First-principles data

Calculations on CoGeH₃ (space group Cmcm) with rev-vdW-DF2 yield a volume per atom of 9.0 Å^3/atom.
With DFT-r2SCAN, we obtain for Ta₂W₂Mo₃ (space group C2/m) ((001) in-plane biaxial strain of -0.8%) a volume per atom of 16.2 Å^3/atom.
With DFT-PBE, we obtain for ordered CsI₀.₇₅Br₀.₂₅ (space group Im3̄m) (at a pressure of 6 GPa) a volume per atom of 36.9 Å^3/atom.
With PBE+D3(BJ), we obtain for LiSbCl₂I₂ (space group P3m1) (at a pressure of 3 GPa) a volume per atom of 24.5 Å^3/atom.